Computed values

Task: estimate the a collision-limit estimate on PBE0-D3(BJ) result for the gas-phase reaction Cr(iPr-fmd)3 → Cr(iPr-fmd)2 + iPr-fmd (iPr-fmd: N,N'-diisopropylformamidinato) (remark: not checked against measurements).
Answer: log10 k$_∞$ (s⁻¹), upper bound, 200 °C -6.2, log10 k$_∞$ (s⁻¹), upper bound, 300 °C -1.3 and log10 k$_∞$ (s⁻¹), upper bound, 400 °C 2.2

Task: estimate the scalar-relativistic r2SCAN result for a two-atom system of uncharged Ti and Br in free space (lowest electronic state found, spin-unrestricted).
Answer: expectation value of S² at a separation of 0.6 Å 0.75, expectation value of S² at a separation of 0.7 Å 0.75, expectation value of S² at a separation of 0.8 Å 0.75, expectation value of S² at a separation of 0.9 Å 0.75, expectation value of S² at a separation of 1 Å 8.76 and expectation value of S² at a separation of 1.1 Å 8.76